First-principles data

* Rb2FeNpO6 (Fm-3m, #225): r²SCAN+U density-of-states mass of conduction electrons 37 m₀, effective density of states in the conduction band at 300 K 5.6e+21 cm^-3, gap to the next-higher conduction band in the same spin channel 0.09 eV, effective mass of holes 2.1 m₀, density of states effective mass of holes 7.4 m₀, hole effective density of states (Nv) at 300 K 5e+20 cm^-3
* BaBi2O6 (Fddd, #70): r2SCAN density-of-states mass of conduction electrons 0.47 m₀, effective density of states in the conduction band at 300 K 8.1e+18 cm^-3, energy distance from the lowest conduction band to the next 1.07 eV, effective mass of holes 2.9 m₀, density of states effective mass of holes 3.2 m₀, hole effective density of states (Nv) at 300 K 1.5e+20 cm^-3
* Cs2NpPuSe4 (P2/m): r²SCAN+rVV10 density-of-states mass of conduction electrons 6.6 m₀, effective density of states in the conduction band at 300 K 4.3e+20 cm^-3, gap to the next-higher conduction band in the same spin channel 0.10 eV, opposite-spin CB edge relative to the overall CB minimum 0.74 eV, effective mass of holes 0.92 m₀, density of states effective mass of holes 1.1 m₀
* TlSH (Cmcm, #63): r2SCAN density-of-states mass of conduction electrons 0.37 m₀, effective density of states in the conduction band at 300 K 5.5e+18 cm^-3, energy distance from the lowest conduction band to the next 0.61 eV, effective mass of holes 0.35 m₀, density of states effective mass of holes 0.39 m₀, hole effective density of states (Nv) at 300 K 6.2e+18 cm^-3
* Ba2AlV2F11 (P32, #145): r²SCAN+U density-of-states mass of conduction electrons 0.71 m₀, effective density of states in the conduction band at 300 K 1.5e+19 cm^-3, gap to the next-higher conduction band in the same spin channel 0.17 eV, opposite-spin CB edge relative to the overall CB minimum 0.18 eV, density of states effective mass of holes 24 m₀, hole effective density of states (Nv) at 300 K 2.9e+21 cm^-3
* Cs3NdPm2Te6 (C2/m, #12): r²SCAN+rVV10 density-of-states mass of conduction electrons 1.2 m₀, effective density of states in the conduction band at 300 K 3.4e+19 cm^-3, energy distance from the lowest conduction band to the next 0.27 eV, effective mass of holes 0.55 m₀, density of states effective mass of holes 1.1 m₀, hole effective density of states (Nv) at 300 K 2.9e+19 cm^-3
* C32H16Cl2N8Sn (P-1): r²SCAN+rVV10 density-of-states mass of conduction electrons 4.3 m₀, effective density of states in the conduction band at 300 K 2.3e+20 cm^-3, energy distance from the lowest conduction band to the next 0.06 eV, effective mass of holes 2.4 m₀, density of states effective mass of holes 2.4 m₀, hole effective density of states (Nv) at 300 K 9.6e+19 cm^-3
* Na2TlPuBr6 (R3, #146): r²SCAN+rVV10 density-of-states mass of conduction electrons 18 m₀, effective density of states in the conduction band at 300 K 1.9e+21 cm^-3, gap to the next-higher conduction band in the same spin channel 0.02 eV, opposite-spin CB edge relative to the overall CB minimum 1.68 eV, density of states effective mass of holes 23 m₀, hole effective density of states (Nv) at 300 K 2.7e+21 cm^-3
* RaLaMgRuO6 (I-4, #82): r2SCAN density-of-states mass of conduction electrons 2.4 m₀, effective density of states in the conduction band at 300 K 9.3e+19 cm^-3, gap to the next-higher conduction band in the same spin channel 0.22 eV, effective mass of holes 4.5 m₀, density of states effective mass of holes 4.3 m₀, hole effective density of states (Nv) at 300 K 2.2e+20 cm^-3
* TaHTeSe (R3m, #160): r²SCAN+rVV10 density-of-states mass of conduction electrons 1.7 m₀, effective density of states in the conduction band at 300 K 5.4e+19 cm^-3, energy distance from the lowest conduction band to the next 0.94 eV, effective mass of holes 0.75 m₀, density of states effective mass of holes 2.3 m₀, hole effective density of states (Nv) at 300 K 9e+19 cm^-3
* Tl3UGe2Te6 (C2/m, #12): r²SCAN+rVV10 density-of-states mass of conduction electrons 3.2 m₀, effective density of states in the conduction band at 300 K 1.4e+20 cm^-3, gap to the next-higher conduction band in the same spin channel 0.00 eV, effective mass of holes 0.98 m₀, density of states effective mass of holes 0.85 m₀, hole effective density of states (Nv) at 300 K 2e+19 cm^-3
* Tl2NpI2Cl4 (C2/m, #12): r²SCAN+rVV10 density-of-states mass of conduction electrons 4.3 m₀, effective density of states in the conduction band at 300 K 2.3e+20 cm^-3, gap to the next-higher conduction band in the same spin channel 0.00 eV, opposite-spin CB edge relative to the overall CB minimum 0.79 eV, effective mass of holes 4.0 m₀, density of states effective mass of holes 4.5 m₀
* MgTiIrAl (F-43m, #216): r2SCAN density-of-states mass of conduction electrons 1.9 m₀, effective density of states in the conduction band at 300 K 6.5e+19 cm^-3, energy distance from the lowest conduction band to the next 0.17 eV, effective mass of holes 1.1 m₀, density of states effective mass of holes 4.4 m₀, hole effective density of states (Nv) at 300 K 2.3e+20 cm^-3
* Bi2Sn3Se6 (R-3m, #166): r²SCAN+rVV10 density-of-states mass of conduction electrons 0.26 m₀, effective density of states in the conduction band at 300 K 3.3e+18 cm^-3, energy distance from the lowest conduction band to the next 0.60 eV, effective mass of holes 0.35 m₀, density of states effective mass of holes 1.5 m₀, hole effective density of states (Nv) at 300 K 4.6e+19 cm^-3
* B1 rubidium chloride: r²SCAN+rVV10 density-of-states mass of conduction electrons 0.43 m₀, effective density of states in the conduction band at 300 K 7e+18 cm^-3, energy distance from the lowest conduction band to the next 2.81 eV, effective mass of holes 3.5 m₀, density of states effective mass of holes 9.7 m₀, hole effective density of states (Nv) at 300 K 7.5e+20 cm^-3
* CsBaNp2O7 (P4/mmm, #123): r2SCAN density-of-states mass of conduction electrons 4.5 m₀, effective density of states in the conduction band at 300 K 2.4e+20 cm^-3, gap to the next-higher conduction band in the same spin channel 0.00 eV, opposite-spin CB edge relative to the overall CB minimum 0.23 eV, effective mass of holes 3.2 m₀, density of states effective mass of holes 3.2 m₀
* C8H8Cl2N4Pd (P-1, #2): r²SCAN+rVV10 density-of-states mass of conduction electrons 2.6 m₀, effective density of states in the conduction band at 300 K 1e+20 cm^-3, energy distance from the lowest conduction band to the next 0.13 eV, effective mass of holes 12 m₀, density of states effective mass of holes 12 m₀, hole effective density of states (Nv) at 300 K 1.1e+21 cm^-3
* Na4CdGe2Se6 (C2, #5): r2SCAN density-of-states mass of conduction electrons 1.4 m₀, effective density of states in the conduction band at 300 K 4.1e+19 cm^-3, energy distance from the lowest conduction band to the next 0.73 eV, effective mass of holes 2.6 m₀, density of states effective mass of holes 4.2 m₀, hole effective density of states (Nv) at 300 K 2.2e+20 cm^-3
* RbCeSn2Cl8 (C2/m, #12): r²SCAN+U density-of-states mass of conduction electrons 19 m₀, effective density of states in the conduction band at 300 K 2e+21 cm^-3, gap to the next-higher conduction band in the same spin channel 0.00 eV, opposite-spin CB edge relative to the overall CB minimum 0.78 eV, density of states effective mass of holes 20 m₀, hole effective density of states (Nv) at 300 K 2.3e+21 cm^-3
* Li2MnTiO4 (I-4m2, #119): r²SCAN+U density-of-states mass of conduction electrons 2.9 m₀, effective density of states in the conduction band at 300 K 1.3e+20 cm^-3, gap to the next-higher conduction band in the same spin channel 0.86 eV, effective mass of holes 6.7 m₀, density of states effective mass of holes 5.6 m₀, hole effective density of states (Nv) at 300 K 3.4e+20 cm^-3
* BaB2S3O13 (Pnma, #62): r2SCAN density-of-states mass of conduction electrons 0.60 m₀, effective density of states in the conduction band at 300 K 1.2e+19 cm^-3, energy distance from the lowest conduction band to the next 0.23 eV, effective mass of holes 6.5 m₀, density of states effective mass of holes 13 m₀, hole effective density of states (Nv) at 300 K 1.2e+21 cm^-3
* BaAlSbS4 (P21/m, #11): r²SCAN+rVV10 density-of-states mass of conduction electrons 3.6 m₀, effective density of states in the conduction band at 300 K 1.7e+20 cm^-3, energy distance from the lowest conduction band to the next 0.23 eV, effective mass of holes 2.0 m₀, density of states effective mass of holes 5.1 m₀, hole effective density of states (Nv) at 300 K 2.9e+20 cm^-3
* NaBiCd2O4 (I-4m2, #119): r2SCAN density-of-states mass of conduction electrons 0.47 m₀, effective density of states in the conduction band at 300 K 8e+18 cm^-3, energy distance from the lowest conduction band to the next 0.71 eV, effective mass of holes 0.31 m₀, density of states effective mass of holes 0.52 m₀, hole effective density of states (Nv) at 300 K 9.4e+18 cm^-3
* Li2CuSbS4 (I-42m): r2SCAN density-of-states mass of conduction electrons 0.83 m₀, effective density of states in the conduction band at 300 K 1.9e+19 cm^-3, energy distance from the lowest conduction band to the next 1.15 eV, effective mass of holes 1.5 m₀, density of states effective mass of holes 3.2 m₀, hole effective density of states (Nv) at 300 K 1.4e+20 cm^-3